Simulation summary

crystal	space group	theory	result
RbNpVBr6	P-31c	r²SCAN+U	site-resolved magnetic moment (Np) 3.78 μ_B; site-resolved magnetic moment (V) 2.61 μ_B
triclinic C24H34CoN2O10	P-1	r²SCAN+rVV10	site-resolved magnetic moment (Co) 2.59 μ_B
triclinic C12H30Cl2N2NiO6	P-1	r²SCAN+rVV10	site-resolved magnetic moment (N) 0.05 μ_B; site-resolved magnetic moment (Ni) 1.64 μ_B
Ba8Sr2Zn	Immm	r2SCAN	site-resolved magnetic moment (Sr) 0.05 μ_B; site-resolved magnetic moment (Zn) 0.10 μ_B